Calculations on C$_{2}$H$_{6}$CdO$_{6}$ (No. 14) with HSE06 yield a theoretical least direct gap of 6.56 eV and a theoretical band gap with spin-orbit coupling of 6.55 eV.
Calculations on Ba$_{2}$Cu$_{2}$P$_{2}$Te$_{2}$O$_{13}$ (No. 15) with HSE06 yield a theoretical least direct gap of 3.97 eV and a theoretical band gap with spin-orbit coupling of 3.80 eV.
With HSE06, we obtain for Cs2ZnPH (P21/m) a theoretical least direct gap of 2.29 eV and a theoretical band gap with spin-orbit coupling of 2.28 eV.
Calculations on Na$_{5}$TaO$_{5}$ (No. 15) with HSE06 yield a theoretical least direct gap of 4.12 eV, a theoretical band gap with spin-orbit coupling of 4.12 eV and a theoretical least direct gap with spin-orbit coupling of 4.12 eV.
With HSE06, we obtain for CsK$_{2}$CuO$_{2}$ (No. 139) a theoretical least direct gap of 3.05 eV and a theoretical band gap with spin-orbit coupling of 2.89 eV.
With r²SCAN, we obtain for Ag2TeF6 (P42/mnm) a theoretical least direct gap of 3.32 eV and a theoretical band gap with spin-orbit coupling of 2.82 eV.
Calculations on Ca$_{2}$GeTe$_{3}$ (No. 71) with HSE06 yield a theoretical least direct gap of 1.59 eV, a theoretical band gap with spin-orbit coupling of 1.55 eV and a theoretical least direct gap with spin-orbit coupling of 1.55 eV.
With HSE06, we obtain for La$_{3}$BeSbS$_{7}$ (No. 173) a theoretical least direct gap of 2.15 eV, a theoretical band gap with spin-orbit coupling of 2.14 eV and a theoretical least direct gap with spin-orbit coupling of 2.14 eV.
With HSE06, we obtain for Ba$_{2}$MgO$_{2}$Cl$_{2}$ (No. 139) a theoretical least direct gap of 4.97 eV and a theoretical band gap with spin-orbit coupling of 4.78 eV.
Calculations on C$_{10}$H$_{13}$N$_{3}$O$_{7}$ (No. 4) with HSE06 yield a theoretical least direct gap of 3.88 eV and a theoretical band gap with spin-orbit coupling of 3.88 eV.
Calculations on RbCuRu$_{2}$O$_{8}$ (No. 148) with HSE06 yield a theoretical least direct gap of 0.43 eV.
Calculations on Sr3AlSb3 (Cmce) with HSE06 yield a theoretical least direct gap of 1.03 eV, a theoretical band gap with spin-orbit coupling of 0.83 eV and a theoretical least direct gap with spin-orbit coupling of 0.83 eV. In the lab, it shows a band gap of 0.7 eV.